{"formula": "FeGa", "sg": "R-3m", "case": "(11-20) surface", "xc": "DFT (r2SCAN)", "surface energy per unit area [J/m^2]": 1.38}
{"formula": "chalcopyrite BeSiN2", "sg": "I-42d", "case": "(110) surface", "xc": "DFT (r2SCAN)", "surface energy per unit area [J/m^2]": 2.72}
{"formula": "alpha-LiAlO2", "sg": "R-3m", "case": "(10-17) surface", "xc": "DFT (PBEsol)", "surface energy per unit area [J/m^2]": 1.17}
{"formula": "Nb5CoGa2(001) surface", "sg": "I4/mcm, No. 140", "xc": "DFT (r2SCAN)", "surface energy per unit area [J/m^2]": 2.27}